DFT results

| Formula | Space group | Functional | Theoretical band gap [eV] |
|---|---|---|---|
| Zr3Ni2PtAl3 | P-62m, no. 189 | r2SCAN | 0.00 |
| Am4Zr3O12 | P-1, no. 2 | r2SCAN | 0.51 |
| Ba2HfO4 | I4/mmm | GW (G₀W₀@r2SCAN) | 5.33 |
| ordered HgTe0.5S0.5 | I-42d, no. 122 | HSE06 | 0.00 |